{"compound": "tetragonal BC2LaY", "space_group": "I4mm, no. 107", "method": "r²SCAN+SOC", "formation energy from the elements [eV atom⁻¹]": -0.52}
{"compound": "tetragonal Ru3Ti4W", "space_group": "P4/mmm, no. 123", "method": "GGA-PBEsol", "softest optical mode frequency at q = 0 (negative if unstable) [cm-1]": 77.90}